Compound	Space group	System	measured	Theory	Result
Na2ThAu2Te4	C2/m	-	-	HSE06 hybrid DFT	calculated E_g^dir 1.249 eV
Mg2ZnN2	C2/m	-	-	optB88-vdW	calculated E_g^dir 0.793 eV
BaSe2 (barium diselenide)	C2/c	-	-	DD-r2SCANH+SOC	calculated E_g^dir 2.058 eV
SrZrP2O8	C2/m	-	-	HSE06 hybrid DFT	calculated E_g^dir 5.963 eV; shear modulus (VRH average) 41.25 GPa; isotropic Young's modulus in the Voigt–Reuss–Hill (VRH) scheme 102.2 GPa; Hill-averaged Poisson ratio 0.238; polycrystalline P-wave velocity 5.771 km/s; transverse sound velocity v_t of the polycrystalline aggregate 3.382 km/s
fluorite-type SrCl2	Fm-3m	+2.4% biaxial strain in the (111) plane	unstrained SrCl2 (Fm-3m): band gap = 7.5 eV	HSE03	calculated E_g^dir 6.586 eV
Mg4TaNbN6	Cm	(100) biaxial strain, ε = +0.8%	-	r2SCANh	calculated E_g^dir 4.041 eV
Sb2Ti4O11	C2/m	-	-	CAM-B3LYP	calculated E_g^dir 6.649 eV
AlPbO3	P-31m	uniaxial strain ∥ [11-20]: +1%, transverse dimensions constant	-	HSE06 hybrid DFT	calculated E_g^dir 1.351 eV; strain energy 0.988 meV/atom; longitudinal stress in uniaxial tension (+) or compression (−) 2.141 GPa